Simulation summary

We ran SCAN on ordered Mg$_{0.4}$Cd$_{0.2}$Zn$_{0.4}$Te (Imm2, No. 44) and found that its calculated E$_{g}$ is 1.7 eV. When RbC8 (P6/mmm) (+2% uniaxial strain along [0001], other dimensions held) is calculated with SevenNet-l3i5 (machine-learned potential), the strain energy per atom is 0.532 meV/atom and the uniaxial stress (tension positive) is 0.582 GPa. When Cs$_{4}$ZnCl$_{6}$ (Im-3m, No. 229) is calculated with HSE06@PBE, the calculated E$_{g}$ (direct) is 5.351 eV. When Mg$_{3}$As$_{2}$ (P-3m1, No. 164) (constrained to the Mg$_{3}$Sb$_{2}$ lattice) is calculated with r²SCAN0, the calculated E$_{g}$ is 1.7 eV. In experiments on unstrained Mg3As2 (cubic, Ia-3), the band gap is 2.6 eV.